Calculated properties

compound	space group	system	theory	calculated VBM–CBM gap [eV]
Zr₅Co	P4/mmm, No. 123	constrained to the Ti₅Co lattice	r2SCAN+rVV10	0.00
CoPdNi₄	F4̄3m, No. 216	-	PBEsol+SOC	0.00